We ran PBE0 on InAlO3 (space group P63/mmc) and found that its calculated E_gap is 4.49 eV.